Calculated properties

With PBEsol on HSE06 geometries, we obtain for interstitial N neighboring interstitial N in monoclinic hafnium oxide (charge +1, spin 1/2, about C1 symmetry, nucleus: Hf with 7 O at 2.04 to 2.52 Å and 2 N at 2.12 to 2.64 Å, 2.12 Å from the atom with the most spin) (remark: this charge is never the stable one) a Voronoi spin population of the atom of 0.016 electrons.
With r²SCAN on HSE06 geometries, we obtain for Co incorporated on the Ga sublattice in monoclinic IGZO (InGaZnO4) (P2/m) (Ga and Zn ordered in rows, charge +1, spin 3/2, about Cs symmetry, nucleus: O with 1 Co at 1.86 Å, 2 Zn at 2.01 Å and 1 Ga at 2.16 Å, 1.86 Å from the atom with the most spin) (remark: the ground state is unsure) a Voronoi spin population of the atom of 0.164 electrons.
Calculations on a Ge substitutional neighboring interstitial H in silicon (Si) (charge 0, spin 1/2, about C3v symmetry, nucleus: Ge with 1 H at 1.71 Å and 3 Si at 2.36 Å, part of the defect and with the most spin) with r²SCAN on HSE06 geometries (remark: this charge is never the stable one; probably depends on the cell's size) yield a Voronoi spin population of the atom of 0.153 electrons.
Calculations on N on Si's site in zinc-blende SiGe (F-43m) (an ordered alloy, charge 0, spin 1/2, about Td symmetry, nucleus: Ge with 4 Si at 2.40 to 2.41 Å, 7.05 Å from the atom with the most spin, mean of 12 alike) with PBEsol on HSE06 geometries yield a Voronoi spin population of the atom of 0.002 electrons.
Calculations on a Zr vacancy in monoclinic HZO (HfZrO4) (Pc) (polar orthorhombic phase, Hf and Zr in alternate (001) planes, charge -1, spin 1/2, about C1 symmetry, nucleus: Hf with 7 O at 2.02 to 2.39 Å, 2.39 Å from the atom with the most spin) with PBEsol on HSE06 geometries (remark: the state is in doubt) yield a Voronoi spin population of the atom of 0.001 electrons.
Calculations on B incorporated on the C sublattice neighboring B incorporated on the Si sublattice in 4H-silicon carbide (P6_3mc) (4H polytype, charge -1, spin 1/2, on the hexagonal site of Si and the quasi-cubic site of C, about Cs symmetry, nucleus: Si with 3 C at 1.89 to 1.91 Å and 1 B at 1.94 Å, 1.94 Å from the atom with the most spin) with DD-PBE0 on HSE06 geometries yield a Voronoi spin population of the atom of 0.010 electrons.
With PBEsol on HSE06 geometries, we obtain for Zn incorporated on the Si sublattice in orthorhombic disilicon dinitride oxide (Si2N2O) (Cmc2_1) (charge -1, spin 1/2, about C1 symmetry, nucleus: Si with 1 O at 1.62 Å and 3 N at 1.71 to 1.73 Å, 1.73 Å from the atom with the most spin, the higher in isotropic coupling's size of 2 such) a Voronoi spin population of the atom of 0.001 electrons.
With r²SCAN on HSE06 geometries, we obtain for Mg incorporated on the Si sublattice neighboring N incorporated on the O sublattice in α-quartz silica (charge +1, spin 1, about C1 symmetry, nucleus: Si with 4 O at 1.59 to 1.83 Å, 2.92 Å from the atom with the most spin) a Voronoi spin population of the atom of 0.021 electrons.
Calculations on As incorporated on the N sublattice in aluminum nitride (AlN) (charge +3, spin 1/2, about C1 symmetry, nucleus: Al with 4 N at 1.86 to 1.91 Å, 4.97 Å from the atom with the most spin) with HSE06 yield a Voronoi spin population of the atom of 0.008 electrons, a s-orbital spin population in the atom's PAW sphere of 0.001 electrons, a p-orbital spin population in the atom's PAW sphere of 0.004 electrons and a Nd↑ − Nd↓ in the atom's PAW sphere of 0.002 electrons.
Calculations on an O vacancy in rutile titanium dioxide (charge +1, spin 1/2, about Cs symmetry, nucleus: Ti with 6 O at 1.99 to 2.05 Å, with the most spin) with HSE06 (remark: the defect's images may have set the spin's place; its structure isn't quite that of the measured centre) yield a Voronoi spin population of the atom of 0.694 electrons, a s-orbital spin population in the atom's PAW sphere of 0.006 electrons, a p-orbital spin population in the atom's PAW sphere of 0.006 electrons and a Nd↑ − Nd↓ in the atom's PAW sphere of 0.677 electrons.
With PBEsol on HSE06 geometries, we obtain for Ti incorporated on the Si sublattice neighboring a N vacancy in beta-silicon nitride (charge -2, spin 1/2, on the N site with 3 Si at a mean 1.74 Å, about Cs symmetry, nucleus: Si with 4 N at 1.67 to 1.76 Å, 3.2 Å from the atom with the most spin, mean of 2 alike) a Voronoi spin population of the atom of 0.001 electrons.
With r²SCAN on HSE06 geometries, we obtain for an As vacancy in gallium arsenide (GaAs) (charge +2, spin 1/2, about C3v symmetry, nucleus: Ga with 4 As at 2.45 to 2.48 Å, 3.82 Å from the atom with the most spin, mean of 3 alike) (remark: this charge is never the stable one) a Voronoi spin population of the atom of 0.007 electrons.
Calculations on a vacancy of O in HfSiO4 (I41/amd) (charge -1, spin 1/2, about Cs symmetry, nucleus: Hf with 7 O at 2.14 to 2.76 Å, with the most spin) with HSE06 (remark: this charge is never the stable one) yield a Voronoi spin population of the atom of 0.390 electrons, a s-orbital spin population in the atom's PAW sphere of 0.002 electrons, a p-orbital spin population in the atom's PAW sphere of 0.003 electrons and a Nd↑ − Nd↓ in the atom's PAW sphere of 0.323 electrons.
Calculations on Cr incorporated on the In sublattice in bixbyite indium oxide (charge 0, spin 3/2, on the In site with 6 O at a mean 2.18 Å, about S6 symmetry, nucleus: In with 6 O at 2.13 to 2.24 Å, 3.81 Å from the atom with the most spin, mean of 6 alike) with r²SCAN on HSE06 geometries yield a Voronoi spin population of the atom of 0.002 electrons.
With r²SCAN on HSE06 geometries, we obtain for Co on Zn's site in wurtzite ZnO (P63mc) (charge +1, spin 2, about Cs symmetry, nucleus: O with 1 Co at 1.89 Å and 3 Zn at 2.02 to 2.03 Å, 1.89 Å from the atom with the most spin, mean of 3 alike) a Voronoi spin population of the atom of 0.203 electrons.
Calculations on a Ga vacancy in gallium phosphide (GaP) (charge -2, spin 1/2, about C3v symmetry, nucleus: Ga with 4 P at 2.36 to 2.37 Å, 4.5 Å from the atom with the most spin, mean of 3 alike) with r²SCAN on HSE06 geometries yield a Voronoi spin population of the atom of -0.002 electrons.
With HSE06, we obtain for F incorporated on the O sublattice in bixbyite yttrium oxide (charge 0, spin 1/2, about C1 symmetry, nucleus: Y with 6 O at 2.24 to 2.37 Å, 3.72 Å from the atom with the most spin) (remark: this charge is never the stable one) a Voronoi spin population of the atom of 0.124 electrons, a s-orbital spin population in the atom's PAW sphere of 0.005 electrons, a p-orbital spin population in the atom's PAW sphere of 0.020 electrons, a Nd↑ − Nd↓ in the atom's PAW sphere of 0.057 electrons and a f-projected spin magnetization within the atom's PAW sphere of 0.004 electrons.